cubic titanium dihydride (111), film 23.0 angstroms in thickness by LDA → work function 4.63 eV
VNiF (R3m) by revPBE (remark: doubtful: it includes the strain energy of another functional's geometry) → E_form -0.90 eV/atom